First-principles data

Zn₆GaAl₃O₁₂ in Cm, #8 (-2% strain applied along the [001] axis) was studied in PBE0, where its calculated smallest direct gap equals 3.889 eV.
Within vdW-DF-cx, ZnGeO2 in Cm is found to have a calculated smallest direct gap of 1.804 eV.
Within DFT-r2SCAN, ordered Mg₀.₅Cd₀.₅S in P3m1, #156 is found to have a calculated smallest direct gap of 2.487 eV.
ordered Ge₀.₃Si₀.₇ in R3m, #160 (+1% equibiaxial strain in (0001)) was studied in DFT (LDA), where its calculated smallest direct gap equals 0.769 eV.
ordered Cd₀.₅Hg₀.₅I₂ in P4̄m2, #115 (-1.5% equibiaxial strain in (001)) was studied in PBE+D3, where its calculated smallest direct gap equals 1.541 eV.
Within HSE06@PBE, BaPbSn₂O₆ in P4/mmm, #123 is found to have a calculated smallest direct gap of 3.568 eV.
CsAu3O2 in P-3m1 was studied in DFT-PBEsol, where its calculated smallest direct gap equals 1.968 eV.
Within HSEsol, brookite (TiO₂) is found to have a calculated smallest direct gap of 3.755 eV. When TiO2 (Pbca) is measured, the band gap is 3.0 eV (brookite).